compound	symmetry	system	theory	remark	result
β-trisilicon tetranitride	P6_3/m	C_Si-P_Si, q = -1	r2SCAN	such values missed their lab check	initial-state N 1s BE shift vs. pristine bulk (one atom, 1.4 Å from defect center) -1.69 eV; initial-state ΔE_B(N 1s), defective minus perfect crystal, for a single atom 1.9 Å from the defect centre (lower signed value of 2 site types there) -0.18 eV; N 1s BE(defective) − BE(pristine), initial state only, single atom, higher-valued of 2 kinds of site at 1.9 Å from the defect centre -0.05 eV; initial-state N 1s core-level binding-energy shift relative to the perfect crystal, averaged over 2 atoms 2.4 Å from the defect center 0.30 eV; initial-state N 1s BE shift vs. pristine bulk (one atom, 2.7 Å from defect center) -0.74 eV; initial-state Si 2p BE shift vs. pristine bulk (one atom, 2.9 Å from defect center) -0.87 eV
one Re atom on substrate-free monolayer 1H-MoS2 with an isolated O_S point defect in the top S sublayer	-	relaxed adsorption geometry, approach from above, periodic sheet of 81 atoms	r²SCAN+rVV10	-	HOMO energy referenced to vacuum at the atom-bearing face -5.24 eV; E_LUMO − E_vac (atom side) -4.67 eV
amorphous In-Ga-Zn oxide (In:Ga:Zn = 1:2:1)	-	Zn atom (neighbours O at 1.89, 1.90, 1.93 and 2.10 Å; nearest metal Ga at 3.06 Å; 4.76 Å from the defect) at an O vacancy (charge +1; the missing O was bonded to 1 In, 1 Ga and 1 Zn; nearest metals In at 1.9 Å, Zn at 2.0 Å, Ga at 2.6 Å, Ga at 3.7 Å and Ga at 3.9 Å)	r2SCAN	not checked against measurements; a learned potential made the glass; the isotropic part lacks core polarization; this form is never the stable one in HSE06	zinc-67 isotropic hyperfine constant 6.2 MHz; ⁶⁷Zn hyperfine principal value (smallest in magnitude) 5.2 MHz; ⁶⁷Zn hyperfine tensor eigenvalue of second-largest magnitude 5.9 MHz; largest-magnitude principal value of the ⁶⁷Zn hyperfine tensor 7.5 MHz
α-germanium(II) telluride	-	Cd_Ge, optimal growth conditions for doping, Cd at -0.95 eV and Ge at 0 eV on a chemical-potential scale where the pure elements are 0	r²SCAN+rVV10 with HSE06 band edges	the defect may not keep this charge in a larger cell; not checked against measurements	defect formation energy at the valence band maximum (q = -1) 1.10 eV; defect formation energy at the valence band maximum (q = -2) 1.95 eV